| Formula | Symmetry | System | Theory | Remark | Result |
|---|---|---|---|---|---|
| Ba3Sn2 | P4_32_12, #96 | V_Ba, Wyckoff 4a (0.18, 0.18, 0), at the chemical potential limit that most favors the defect | r2SCAN with HSE06 band edges | - | formation energy with Fermi level at valence band top (charge 0) 1.61 eV; formation energy with Fermi level at valence band top (charge -1) 1.66 eV; formation energy with Fermi level at valence band top (charge -2) 1.81 eV |
| Dy3SnC | Pm-3m, #221 | (100) face, DySn termination above Dy2C and, on the other side, Dy2C termination above DySn | DFT-r2SCAN | - | mean surface energy 1.09 J/m²; mean tensile surface stress averaged over directions 1.7 N/m |
| Y4GeTe4 | C2/m, #12 | V_Te, on the 4i (0.4, 0, 0.6) site | DFT-HSE06 | further charges may be stable | transition level above valence band (+2/+1) 0.14 eV; transition level below conduction band (+2/+1) 0.03 eV; transition level above valence band (+1/0) 0.17 eV; transition level below conduction band (+1/0) 0.00 eV |
| Al0.75Ga1.25O3 | R-3c, #167 | statistically disordered mixed crystal | DFT-r2SCAN | - | mixing energy 10.4 meV/atom; interaction parameter 0.111 eV per shared site; density 5.60 g/cm³; volume above Vegard's law 0.1 % |